Calculated properties

Crystal, Space group, Case, Theory, Remark, Result, measured
PbCd2Se3 (010) surface, C2/c, 12.3 Å film, HSE06, -, average distance from each atom to its closest neighbor 2.750 Å; vertical distance between the film's topmost and bottommost nuclei 10.40 Å; shortest nearest-neighbor distance 2.681 Å, -
HfSSe, C2/c, "two-dimensional structure, 2 layers", r²SCAN, -, valence band maximum below the vacuum level 6.20 eV, -
MnRh2Ga (110) surface, Fm-3m, 10.6 Å film, LDA, -, work function φ 4.78 eV, -
La3TaO7, P-1, "N substituting for O (site 6 of 7), 1 in 28", HSE06, -, theoretical widest DOS gap near the Fermi level EF 2.630 eV; theoretical E_gap (HOMO-LUMO) 2.630 eV; total magnetization of the cell 1 μB, "undoped La3TaO7 (orthorhombic weberite, Cmcm): band gap = 4.6 eV"
Cs2OsCl5Br, I4mm, -, PBEsol, -, heat of formation -1.25 eV atom⁻¹, -
AsS2, P21, "Ga_S (site 3 of 8), 1 in 16", LDA, doubtful: it includes the strain energy of another functional's geometry, substitution energy E_sub 0.75 eV, -
Y2IrNi, P21/m, "(010) surface, 4.1 Å film", HSE06, -, work function φ 3.26 eV, -
AgAlTe2, I-42d, "Sc substituting for Ag, 1 in 10", r2SCAN+D3(BJ)-ATM, "doubtful: the moment doesn't fit the electron count, so bands are partly filled on this k-mesh", total magnetization of the cell 1.75 μB; highest spin magnetic moment among all atomic sites 0.865 μB, -